Calculated properties

## bare W(110), (cyclopentadienyl)tris(dimethylamido)hafnium adsorbed on a full inhibitor layer of ethanethiol (bound by EtSH → C2H5S* + ½ H2; 6.1 per nm²), 1.48 nm² cell
transition-state theory on optB88-vdW//r²SCAN+rVV10 results
remark: not checked against measurements; with estimated vibrations
log10 of the rate constant of molecular desorption in s⁻¹ (150 °C): 11.6

## clean Cu(111), reaction SiMe2Cl2 → SiMe2Cl* + Cl* (SiMe2Cl2 = dichlorodimethylsilane), 0.88 nm² periodic slab model
rev-vdW-DF2//r²SCAN+rVV10 results
remark: not checked against measurements
reaction energy (from the separated reactants to the adsorbed products): -0.70 eV

## clean TiN (100) facet, reaction MoO2Cl2 → MoO2Cl2* (between the inhibitors) at a full inhibitor layer of 2,2,6,6-tetramethyl-3,5-heptanedione (enol) (bound by Hthd → C11H19O2* + ½ H2; 1.7 per nm²), 1.78 nm² periodic slab model
r²SCAN+rVV10 results
remark: not checked against measurements; its electronic state is in doubt; the top may be a constrained point on the way into the layer
transition-state energy (relative to the separated reactants): -1.32 eV

## amorphous HfO2 with 6.7 OH per nm², reaction SiMe3(NEt2) → SiMe3* + NEt2* (with one of the surface's OH pulled off it and onto the Si, so that the unit has no bond to the surface; SiMe3(NEt2) = (diethylamino)trimethylsilane), 1.19 nm² cell, gas at 10 Pa
transition-state theory on ωB97M-V//r²SCAN+rVV10 results
remark: r2SCAN+rVV10 missed its lab check on sticking probabilities; one patch of a glass that a learned potential made; with estimated vibrations
log10 of the rate constant of the reaction from the adsorbed state in s⁻¹ (250 °C): -4.3

## clean Ru(0001), tricarbonyl(trimethylenemethane)ruthenium adsorbed on a full inhibitor layer of 1,3-diisopropylimidazol-2-ylidene (bound by IiPr → C9H15N2* + ½ H2; 1.9 per nm²), 1.57 nm² supercell, gas pressure 10 Pa
transition-state theory on r²SCAN+rVV10 results
remark: not checked against measurements; with estimated vibrations
log10 of the equilibrium fractional coverage by the intact molecule, ignoring reactions (250 °C): -9.8

## amorphous SiO<sub>2</sub> surface with an OH density of 4.1 nm⁻², reaction CCTBA → Co2(CO)5(C6H10)* + CO (CCTBA = dicobalt hexacarbonyl tert-butylacetylene) at a full inhibitor layer of (dimethylamino)trimethylsilane (bound by SiMe3(NMe2) + H* → SiC3H9* + C2H7N; 2.8 per nm²), less one molecule per cell,, 1.45 nm² periodic slab model
rev-vdW-DF2//r²SCAN+rVV10 results
remark: not checked against measurements; one patch of a glass that a learned potential made; the slab has a lower form
reaction energy (from the separated reactants to the adsorbed products): 0.72 eV
reaction energy (from the separated reactants to the separated products): 0.84 eV

## bare W-terminated (0001) WC, reaction C4H12NSi* → CH3* + C3H9NSi* at a full inhibitor layer of (dimethylamino)trimethylsilane (bound by SiMe3(NMe2) → SiC4H12N* + CH3*; 1.1 per nm²), 0.88 nm² periodic slab model
transition-state theory on r²SCAN+rVV10 results
remark: this method missed its lab check on layers' densities and losses; faster ways of decomposing weren't searched; the product can fall back, so it assumes a further step that takes 1 s; the products may lie far above their lowest places; with estimated vibrations
log10 of the net rate per site in s⁻¹, ignoring competing reactions (150 °C): -0.3
log10 of the net rate per site in s⁻¹, ignoring competing reactions (250 °C): -0.3
log10 of the net rate per site in s⁻¹, ignoring competing reactions (350 °C): -0.3
log10 of the net rate per site in s⁻¹, ignoring competing reactions (450 °C): -0.3

## amorphous Al<sub>2</sub>O<sub>3</sub> surface with an OH density of 7.2 nm⁻², GaCl3 adsorbed on a full inhibitor layer of aniline (bound by aniline + OH* → C6H6N* + H2O; 4.5 per nm²), 1.11 nm² periodic slab model
transition-state theory on HSE06-D3(BJ)//r²SCAN+rVV10 results
remark: not checked against measurements; one patch of a glass that a learned potential made; the slab has a lower form; with estimated vibrations
log10 of the rate constant of molecular desorption in s⁻¹ (150 °C): 12.4

## non-crystalline RuO<sub>2</sub> skin on Ru(0001) carrying 3.8 OH groups per nm² (native oxide of ruthenium, modelled), reaction O-H* + RuCp2 → O-Ru(C5H5)* + CpH (RuCp2 = bis(cyclopentadienyl)ruthenium), 1.57 nm² periodic slab model
r²SCAN+rVV10 results
remark: one patch of a glass that a learned potential made
Bader charge of the reacting O atom at the transition state: -1.01 e
Bader charge of the reacting H atom at the transition state: 0.40 e
Bader charge of the reacting Ru atom at the transition state: 0.87 e

## clean Mo(110), reaction MoCl5 → MoCl4* + Cl* at a full inhibitor layer of butyltrihydroxysilane (bound by Si(nBu)(OH)3 → SiC4H11O3* + ½ H2; 5.2 per nm²), 1.54 nm² supercell, gas pressure 10 Pa
transition-state theory on r²SCAN+rVV10 results
remark: not checked against measurements; each molecule is taken to wait as the bound ion; from a constrained structure, not a true saddle; includes a rearrangement of the surface; other bonds change too; the adsorbed precursor is ionized, so this holds only at about one per cell; the inhibitors move aside, over an unknown barrier; the product can fall back, so it assumes a further step that takes 1 s; the reference layer relaxed to a lower form; the top may be a constrained point on the way into the layer; with estimated vibrations
log10 of the net rate per site in s⁻¹, ignoring competing reactions (250 °C): -17.9
log10 of the net rate per site in s⁻¹, ignoring competing reactions (400 °C): -15.1
log10 of the net rate per site in s⁻¹, ignoring competing reactions (550 °C): -14.9

## Si(100)-(2×1), with one H on each dimer atom, carrying the product of Mo(C6H6)2 → Mo(C6H6)* + C6H6, H2 adsorbed, 1.18 nm² supercell, gas pressure 10 Pa
transition-state theory on HSE06-D3(BJ)//r²SCAN+rVV10 results
remark: not checked against measurements; a bond of the adsorbed molecule is much longer than in the gas; the precursor's own reaction is doubtful
log10 of the equilibrium fractional coverage by the intact molecule, ignoring reactions (250 °C): -3.0

## amorphous Si<sub>3</sub>N<sub>4</sub> bearing 4.3 fluorine atoms and 4.3 NH groups per square nanometer, tetrakis(ethylmethylamido)hafnium adsorbed, 1.16 nm² periodic slab model
rev-vdW-DF2//r²SCAN+rVV10 results
remark: not checked against measurements; crowded by its periodic images; one patch of a glass that a learned potential made; the slab has a lower form
molecular adsorption energy (negative if bound): -1.11 eV